{"formula": "AgCu2AlS4", "sg": "I-42m", "xc": "PBEsol", "bulk modulus [GPa]": 86}
{"formula": "VCrNi₁₀", "sg": "C2/m", "xc": "r2SCAN", "remark": "doubtful", "bulk modulus [GPa]": 206}
{"formula": "ScHfZnCd", "sg": "P4mm", "xc": "PET-OMat-S (machine-learned potential)", "bulk modulus [GPa]": 85}
{"formula": "Zr₄Zn₃In", "sg": "P4/mmm", "xc": "PBEsol", "bulk modulus [GPa]": 110}
{"formula": "Y3PTe2", "sg": "P-3m1", "xc": "PET-OMat-S (machine-learned potential)", "bulk modulus [GPa]": 64}
{"formula": "LuCoF6", "sg": "R-3", "xc": "PET-OMat-S (machine-learned potential)", "bulk modulus [GPa]": 21}
{"formula": "Ba₂GaSbO₆", "sg": "Fm-3m", "xc": "PET-OMAD-S (machine-learned potential)", "bulk modulus [GPa]": 146}
{"formula": "BaMgAg2Al", "sg": "I-4m2", "xc": "PBEsol", "bulk modulus [GPa]": 49}
{"formula": "PtZn2Cu", "sg": "Cmmm", "xc": "PBEsol", "bulk modulus [GPa]": 170}
{"formula": "Li₅InO₄", "sg": "P2/m", "xc": "SevenNet-l3i5 (machine-learned potential)", "bulk modulus [GPa]": 93}
{"formula": "Mg₂Sc₃TiC₂Sn₂", "sg": "Fmmm", "xc": "PBEsol", "bulk modulus [GPa]": 105}
{"formula": "In3B2As5", "sg": "Imm2", "xc": "PET-OMat-S+D3(BJ) (machine-learned potential)", "bulk modulus [GPa]": 74}
{"formula": "Ti₄C₃N", "sg": "Pm-3m", "xc": "SevenNet-l3i5 (machine-learned potential)", "bulk modulus [GPa]": 248}
{"formula": "Nb₅Cu", "sg": "P4/mmm", "xc": "PBEsol", "bulk modulus [GPa]": 182}
{"formula": "CsTlBa₂Br₆", "sg": "R3", "xc": "PBEsol", "bulk modulus [GPa]": 15}
{"formula": "ordered Hg₀.₅Zn₀.₅S", "sg": "Pmn2₁", "xc": "SevenNet-l3i5 (machine-learned potential)", "bulk modulus [GPa]": 57}
{"formula": "AgB", "sg": "R-3m", "xc": "r2SCAN", "bulk modulus [GPa]": 134}
{"formula": "HgSnSe₂", "sg": "P4/mmm", "xc": "rVV10", "bulk modulus [GPa]": 52}
{"formula": "CuAgCdGeS₃Se", "sg": "P1", "xc": "PBEsol", "bulk modulus [GPa]": 69}
{"formula": "MgZnGaAl₂", "sg": "I4mm", "xc": "PBEsol", "bulk modulus [GPa]": 70}
{"formula": "Pt2GeSi", "sg": "Cm", "xc": "PBEsol", "bulk modulus [GPa]": 164}
{"formula": "CuScCl₄", "sg": "I-4", "xc": "PET-OMAD-S (machine-learned potential)", "bulk modulus [GPa]": 5}
{"formula": "Ta₂Ru₃Al", "sg": "P4/mmm", "xc": "HSE06", "bulk modulus [GPa]": 260}
{"formula": "Al₃NP₂", "sg": "Imm2", "xc": "PBEsol", "bulk modulus [GPa]": 110}